Simulation summary

formula & space group & system & method & remark & formation energy from the elements [eV atom⁻¹] \\
\hline
Ge3C & R-3m & - & HSE06 hybrid DFT & doubtful: it includes the strain energy of another functional's geometry & 0.61 \\
In2Rh3Ti & Cmmm & - & r2SCAN meta-GGA & - & -0.67 \\
PdPt5Yb2 & I4/mmm & - & PET-OMat-S (machine-learned potential) & - & -1.06 \\
ReS2Se2W & - & free-standing 2D crystal & optB88-vdW & - & -0.44 \\
AlIn3Se4 & Cm & - & rev-vdW-DF2 & - & -0.54 \\
Bi2Cd3K2Na2Sb2Zn & Cm & - & r2SCAN meta-GGA & - & -0.40 \\
Cu4In4Te3SeS4 & P1 & - & PET-OMat-S+D3(BJ) (machine-learned potential) & - & -0.35 \\
Ba2Bi2Sn & Immm & - & HSE06 hybrid DFT & doubtful: it includes the strain energy of another functional's geometry & -0.81 \\
Al2Fe3 & Fdd2 & - & HSE06 hybrid DFT & doubtful: it includes the strain energy of another functional's geometry & -0.08 \\
MoWVReS8 & Cm & - & r2SCAN+rVV10 & doubtful: it includes the strain energy of another functional's geometry & -1.01 \\
Al4GaInP6 & P1 & - & r2SCAN+D3(BJ) & doubtful: it includes the strain energy of another functional's geometry & -0.63 \\
MnPd4Cu4 & I4/mmm & - & DFT (PBEsol) & - & -0.11 \\